Calculated properties

tetragonal Rb2KZrSeIF4 (I4mm, No. 107) | r²SCAN | net magnetic moment 0.00 μB/atom
rhombohedral NaAlGe3O8 (R-3m, No. 166) | HSE06 | net magnetic moment 0.00 μB/atom
monoclinic Ga8C (P2_1/c, No. 14) | r²SCAN | net magnetic moment 0.00 μB/atom
tetragonal NiAu2ZrO4 (P4/mmm, No. 123) | r2SCAN+U | net magnetic moment 0.00 μB/atom